{"formula": "MoWPt4", "sg": "Pmmm, #47", "case": "1 + 1 superlattice", "xc": "DFT (PBEsol)", "density of states within about 0.4 eV of the Fermi level [states/eV per atom]": 0.550}
{"formula": "CsRbAg2Cd2Se4", "sg": "P-4m2, #115", "case": "1 + 1 superlattice", "xc": "r2SCAN meta-GGA", "hole mass (harmonic mean over directions) [m_e]": 1.104}
{"formula": "Fe2CoPt", "sg": "I4/mmm, #139", "xc": "BEEF-vdW", "net magnetic moment [μB/atom]": 1.88}
{"formula": "CsKTl2Pb2", "sg": "P4mm, #99", "xc": "AM05", "remark": "doubtful: it includes the strain energy of another functional's geometry", "formation energy [eV/atom]": -0.18}
{"formula": "FeCo2Ir2ZnGa2", "sg": "P4/mmm", "case": "2 + 2 superlattice", "xc": "DFT (PBEsol)", "density of states within about 0.4 eV of the Fermi level [states/eV per atom]": 0.521, "spin polarisation near the Fermi level [%]": -8.38, "largest spin moment on one atom [μB]": 2.831, "orbital moment of the most magnetic element [μB]": 0.064, "shear modulus (Hill average) [GPa]": 100.2, "Young's modulus (Hill average) [GPa]": 262.1}
{"formula": "HfZr6In", "sg": "P-6m2, #187", "xc": "HSE06 hybrid DFT", "computed band gap [eV]": 0.00}
{"formula": "Ir2SiGeP2", "sg": "Pm, #6", "case": "2 + 2 superlattice", "xc": "WC", "formation energy [eV/atom]": -0.58}
{"formula": "CuRuAl2", "sg": "P4/mmm, #123", "case": "1 + 1 superlattice", "xc": "DFT (PBEsol)", "formation energy [eV/atom]": -0.50}